compound, space group, case, method, remark, result
beta-elemental tin, No. 141, uniaxial strain ∥ [100]: +1%, PBEsol, -, "density of states within about 0.2 eV of the Fermi level 0.468 states/eV per atom; mean Fermi velocity 12.78 10⁵ m/s; energy relative to the unstrained cell 0.188 meV/atom; uniaxial stress, positive in tension 0.257 GPa"
yttrium monoantimonide, No. 194, -, PBEsol, doubtful, density of states within about 0.2 eV of the Fermi level 0.288 states/eV per atom; mean Fermi velocity 4.682 10⁵ m/s
HfFeIrIn, No. 216, -, LDA, -, density of states within about 0.2 eV of the Fermi level 0.293 states/eV per atom; mean Fermi velocity 2.432 10⁵ m/s
YZr3, P4/mmm, -, HSE06, -, density of states within about 0.2 eV of the Fermi level 0.781 states/eV per atom; mean Fermi velocity 3.249 10⁵ m/s
SrMgZn2Ge2, No. 164, -, HSE06, -, density of states within about 0.2 eV of the Fermi level 0.106 states/eV per atom
CaNb2Pt2, No. 139, -, LDA (VWN), -, density of states within about 0.2 eV of the Fermi level 1.047 states/eV per atom
HfCoNiSi3, No. 160, -, SCAN, -, density of states within about 0.2 eV of the Fermi level 0.322 states/eV per atom
Fe7Ga, No. 139, -, PBEsol, -, density of states within about 0.2 eV of the Fermi level 1.023 states/eV per atom; spin polarisation near the Fermi level 0.31 %; shear modulus (Hill average) 83.58 GPa; Young's modulus (Hill average) 211.9 GPa; elastic constant C11 296.1 GPa; elastic constant C13 137.9 GPa